compound	space group	system	functional	remark	result
zinc-blende GaAs	-	Hg replacing Ga (HgGa), most favourable atomic arrangement for each defect charge	DFT-r2SCAN	-	isotropic elastic dipole in charge state -1 with the Fermi level at the VBM (positive for lattice expansion) 4.4 eV
zinc-blende ZnS	F-43m	Pb on Zn's site, in its lowest form at each charge	DFT-r2SCAN	not checked against measurements	elastic dipole P at charge 0, with P_ij = P δ_ij (positive for expansion of the host) 11.8 eV
zinc-blende InP	F-43m	interstitial La, in the lowest form on its migration path	DFT-r2SCAN	a rival form or path lies close; this method missed its lab check	isotropic elastic dipole in charge state +3 with the Fermi level at the VBM (positive for lattice expansion) 21.2 eV
CaF2	Fm-3m	interstitial Cr, in the lowest form on its migration path	DFT-r2SCAN	depends on the cell's size; the supercell may bias an open shell's anisotropy; not checked against measurements	isotropic elastic dipole in charge state +1 with the Fermi level at the VBM (positive for lattice expansion) 7.6 eV